Calculated properties

Within RPBE, LiV3O8 (space group P21/m) is found to have a top Γ-point phonon frequency ν$_{max}$ with the long-range dipole-dipole (LO-TO) correction of 1021 cm^-1.

Within r2SCAN+rVV10, ZnCo2O4 (space group Fd-3m) is found to have a top Γ-point phonon frequency ν$_{max}$ with the long-range dipole-dipole (LO-TO) correction of 732 cm^-1.

Experiment gives YbS (Fm-3m) a zone-centre LO phonon of 272 cm⁻¹ (300 K). rock-salt ytterbium monosulfide (space group Fm-3m, no. 225) was studied in PBE (remark: the same as without the splitting, since it is a metal in PBE), where its top Γ-point phonon frequency ν$_{max}$ with the long-range dipole-dipole (LO-TO) correction equals 215 cm^-1.

zircon-type neodymium vanadate was studied in r²SCAN, where its top Γ-point phonon frequency ν$_{max}$ with the long-range dipole-dipole (LO-TO) correction equals 955 cm^-1.

Within HSE06+D3, zircon-type lutetium orthovanadate is found to have a top Γ-point phonon frequency ν$_{max}$ with the long-range dipole-dipole (LO-TO) correction of 1011 cm^-1.

Experiment gives Si (Fd-3m) a zone-centre LO phonon of 520 cm⁻¹ (diamond, degenerate with TO, Raman). Within vdW-DF2, diamond cubic silicon (space group Fd-3m, no. 227) (remark: the same as without the splitting, since it has no polar mode) is found to have a top Γ-point phonon frequency ν$_{max}$ with the long-range dipole-dipole (LO-TO) correction of 490 cm^-1.

Experiment gives AgF (Fm-3m) a zone-centre LO phonon of 9.6 THz (NaCl structure). rock-salt silver(I) fluoride was studied in OFR2 (remark: the same as without the splitting, since it is a metal in OFR2), where its top Γ-point phonon frequency ν$_{max}$ with the long-range dipole-dipole (LO-TO) correction equals 193 cm^-1.

In the lab, C (Fd-3m) shows a zone-centre LO phonon of 1332 cm⁻¹ (diamond). Within PBE, cubic diamond (carbon) is found to have a top Γ-point phonon frequency ν$_{max}$ with the long-range dipole-dipole (LO-TO) correction of 1290 cm^-1.

AlB2-type MgB2 (space group P6/mmm) was studied in vdW-DF3-opt2 (remark: the same as without the splitting, since it is a metal in vdW-DF3-opt2), where its top Γ-point phonon frequency ν$_{max}$ with the long-range dipole-dipole (LO-TO) correction equals 685 cm^-1.

Experiment gives EuS (Fm-3m) a zone-centre LO phonon of 266.5 cm⁻¹ (cubic, IR measurement). Within LDA, rock-salt europium(II) sulfide (remark: the same as without the splitting, since it is a metal in LDA) is found to have a top Γ-point phonon frequency ν$_{max}$ with the long-range dipole-dipole (LO-TO) correction of 236 cm^-1.

Ta$_{4}$AlC$_{3}$ (space group P6$_{3}$/mmc, no. 194) was studied in r²SCAN (remark: the same as without the splitting, since it is a metal in r²SCAN), where its top Γ-point phonon frequency ν$_{max}$ with the long-range dipole-dipole (LO-TO) correction equals 714 cm^-1.

Within PBE+U, spinel mercury chromium sulfide is found to have a top Γ-point phonon frequency ν$_{max}$ with the long-range dipole-dipole (LO-TO) correction of 357 cm^-1.

Within revPBE, spinel zinc manganite is found to have a top Γ-point phonon frequency ν$_{max}$ with the long-range dipole-dipole (LO-TO) correction of 658 cm^-1.

1T-titanium diselenide was studied in revPBE (remark: it relaxed far from the starting structure; the same as without the splitting, since it is a metal in revPBE), where its top Γ-point phonon frequency ν$_{max}$ with the long-range dipole-dipole (LO-TO) correction equals 287 cm^-1.

In experiments on ZrO2 (Fm-3m), the zone-centre LO phonon is 680 cm⁻¹ (fluorite). cubic ZrO2 (space group Fm-3m) was studied in PBE, where its top Γ-point phonon frequency ν$_{max}$ with the long-range dipole-dipole (LO-TO) correction equals 633 cm^-1 and its long-wavelength LO phonon frequency ω$_{LO}$ equals 633 cm^-1.

tetragonal bismuth oxide bromide (space group P4/nmm, no. 129) was studied in BLYP (remark: it relaxed far from the starting structure), where its top Γ-point phonon frequency ν$_{max}$ with the long-range dipole-dipole (LO-TO) correction equals 475 cm^-1.

Within HSE06+D3, ZrSiS (space group P4/nmm) (remark: the same as without the splitting, since it is a metal in HSE06+D3) is found to have a top Γ-point phonon frequency ν$_{max}$ with the long-range dipole-dipole (LO-TO) correction of 372 cm^-1.

When CuBr (F-43m) is measured, the zone-centre LO phonon is 165 cm⁻¹ (zincblende). Within LDA, gamma-CuBr (space group F-43m) is found to have a top Γ-point phonon frequency ν$_{max}$ with the long-range dipole-dipole (LO-TO) correction of 177 cm^-1 and a long-wavelength LO phonon frequency ω$_{LO}$ of 177 cm^-1.

In experiments on BeO (P63mc), the zone-centre LO phonon is 1085 cm⁻¹ (wurtzite, single crystal, A1). wurtzite BeO (space group P63mc) was studied in HSE06+D3, where its top Γ-point phonon frequency ν$_{max}$ with the long-range dipole-dipole (LO-TO) correction equals 1142 cm^-1.

In experiments on EuF2 (Fm-3m), the zone-centre LO phonon is 347 cm⁻¹ (fluorite, 298 K). EuF2 (space group Fm-3m) was studied in HSEsol, where its top Γ-point phonon frequency ν$_{max}$ with the long-range dipole-dipole (LO-TO) correction equals 354 cm^-1 and its long-wavelength LO phonon frequency ω$_{LO}$ equals 354 cm^-1.

Within HSE06, cubic niobium monocarbide (remark: the same as without the splitting, since it is a metal in HSE06) is found to have a top Γ-point phonon frequency ν$_{max}$ with the long-range dipole-dipole (LO-TO) correction of 547 cm^-1.

Within PBE+U, cubic cesium sodium iron chloride is found to have a top Γ-point phonon frequency ν$_{max}$ with the long-range dipole-dipole (LO-TO) correction of 274 cm^-1.

ZrSnS$_{3}$ (space group Pnma, no. 62) was studied in RPBE (remark: it relaxed far from the starting structure), where its top Γ-point phonon frequency ν$_{max}$ with the long-range dipole-dipole (LO-TO) correction equals 315 cm^-1.

monoclinic potassium hexafluoroyttrate was studied in r2SCAN+D3, where its top Γ-point phonon frequency ν$_{max}$ with the long-range dipole-dipole (LO-TO) correction equals 475 cm^-1.